rev-vdW-DF2//r²SCAN+rVV10 run on bare Mo(110) slab, reaction HfCp(OMe)3 → C8H13HfO3* + H* (by C-H scission; HfCp(OMe)3 = (cyclopentadienyl)trimethoxohafnium), supercell area of 1.12 nm² (remark: r2SCAN+rVV10 missed its lab check on barriers) finished: activation barrier (from the adsorbed state) = 0.44 eV, transition-state energy (relative to the separated reactants) = -2.45 eV
B2GP-PLYP-D3(BJ)//ωB97X-D3(BJ) run on gas-phase dissociative ionization e⁻ + MoCpH(CO)3 → MoCpH(CO)2 + CO⁺ + 2 e⁻ (remark: not checked against measurements; a ground state's spin is unsure) finished: thermochemical threshold energy at 0 K = 16.37 eV
r²SCAN-D4//ωB97X-D3(BJ) run on Br atom loss from gaseous MnBr₂ to form MnBr (remark: not checked against measurements) finished: bond dissociation energy at 0 K = 3.94 eV
transition-state theory on HSE06-D3(BJ)//r²SCAN+rVV10 run on α-cristobalite SiO2(101) with 4.9 Si-H per nm², reaction Si-H* + MoCl5 → Si-Cl* + MoHCl4, 1.63 nm² cell, gas at 10 Pa (remark: r2SCAN+rVV10 missed its lab check on sticking probabilities) finished: log10 of the net rate per site in s⁻¹, ignoring competing reactions (150 °C) = -3.3, log10 of the net rate per site in s⁻¹, ignoring competing reactions (250 °C) = -2.8, log10 of the net rate per site in s⁻¹, ignoring competing reactions (350 °C) = -2.5, log10 of the net rate per site in s⁻¹, ignoring competing reactions (450 °C) = -2.3
DFT (r2SCAN) run on non-crystalline In–Ga–Zn oxide with [In]:[Ga]:[Zn] = 1:3:2, O atom (bonded to 2 Ga and 1 Zn at 1.84 to 2.01 Å), pristine structure from quench run 1 (remark: such values missed their lab check; a learned potential made the glass) finished: quadrupole coupling C_Q of ¹⁷O = 6.24 MHz, field-gradient asymmetry η = 0.46
r²SCAN+rVV10//rev-vdW-DF2 run on CHCHCHCHCC adsorbed on the Cu (111) facet (remark: the same calculation in rev-vdW-DF2 missed its lab check) finished: formation energy (against CH4(g) and H2(g)) = 9.64 eV
hybrid DFT (HSE06) run on bixbyite Y₂O₃, Sn-for-Y substitution, most stable geometry for each charge state (remark: not checked against measurements) finished: transition level above valence band (+1/-1) = 4.04 eV, pressure coefficient of the transition level's height above the valence band (+1/-1) = 50 meV/GPa, pressure coefficient of the transition level's depth below the conduction band (+1/-1) = -21 meV/GPa
collision-limit rate theory on ωB97M-V//ωB97X-D3(BJ) run on gas-phase proton-transfer reaction AlCl₃ + N₂H₄ → Al(NH₂NH)Cl₂ + HCl (remark: this method missed its lab check on rates; no saddle was found, and the real rate may be far lower; the pair may be trapped as a complex; a second search found a slower path, over a saddle) finished: log10 of an upper bound on the rate constant in cm³ molecule⁻¹ s⁻¹ (100 °C, high-pressure limit) = -15.4, log10 of an upper bound on the rate constant in cm³ molecule⁻¹ s⁻¹ (200 °C, high-pressure limit) = -14.1, log10 of an upper bound on the rate constant in cm³ molecule⁻¹ s⁻¹ (300 °C, high-pressure limit) = -13.3, log10 of an upper bound on the rate constant in cm³ molecule⁻¹ s⁻¹ (400 °C, high-pressure limit) = -12.6
DFT (r2SCAN) run on TaN (P6̄2m), Fᵢ diffusion, migration through the N site with F kicking out its occupant, at the energy maximum of the 3D diffusion pathway, F adjacent to 4 Ta and 4 N, off-lattice host N finished: shortest F-Ta distance = 2.01 Å, shortest F-N distance = 2.25 Å, distance of F from the nearest ideal N site (a vacated one) = 1.10 Å, length of F's hop = 2.39 Å
HSE06 on r²SCAN+rVV10 geometries run on Y-doped wurtzite AlN with Y on 50% of cation sites, zero stress, single Al₂₄Y₂₄N₄₈ SQS, homogeneous polarization switching via the nonpolar h-BN-like phase finished: computed band gap (at the transition state) = 2.2 eV
rev-vdW-DF2 run on Ni(tmeda)Cl2 adsorbed on Ni-terminated δ-Ni2Si(100) (axes b < a < c), tmeda: tetramethylethylenediamine (remark: this method missed its lab check) finished: adsorption energy (negative if bound) = -2.59 eV, formation energy (against Ni(s), CH4(g), NH3(g), HCl(g) and H2(g)) = 2.51 eV
r²SCAN + T-matrix and Boltzmann transport run on zinc-blende BP (F4̄3m), Si interstitial defect, neutral charge state (remark: this method missed its lab check) finished: threshold defect concentration (lowering the lattice thermal conductivity at 300 K by 10%) = 1.8e+18 cm⁻³, threshold defect concentration (lowering the lattice thermal conductivity at 300 K by 50%) = 3.4e+19 cm⁻³